Simulation summary

Calculations on Sc3GaSe3S3 [R3] with MACE-MPA-0 (machine-learned potential) (remark: without LO-TO splitting) yield a highest Γ-point phonon frequency of 274 cm-1.
With PBEsol, we obtain for cubic spinel Ge2N4Si (-2.25% isotropic strain within the (001) plane) (remark: without LO-TO splitting) a highest Γ-point phonon frequency of 893 cm-1.
With PET-OMat-S (machine-learned potential), we obtain for GaHgLa [P63/mmc] (remark: without LO-TO splitting) a highest Γ-point phonon frequency of 163 cm-1.
Calculations on Al3C4Mo [R-3m] with PET-MAD-S 1.6 (machine-learned potential) (remark: without LO-TO splitting) yield a highest Γ-point phonon frequency of 783 cm-1.
With PBEsol, we obtain for LiNbRhIn [F-43m] (remark: without LO-TO splitting) a highest Γ-point phonon frequency of 414 cm-1.
Calculations on AlCoSe3 [Cmc21] with PET-OMat-S (machine-learned potential) (remark: without LO-TO splitting) yield a highest Γ-point phonon frequency of 319 cm-1.
With SevenNet-l3i5 (machine-learned potential), we obtain for In4MnPd5 [P4/mmm] (remark: not the ground state; without LO-TO splitting) a highest Γ-point phonon frequency of 173 cm-1.
With MACE-MPA-0 (machine-learned potential), we obtain for CoNi3Se4 [P-43m] (remark: without LO-TO splitting) a highest Γ-point phonon frequency of 240 cm-1.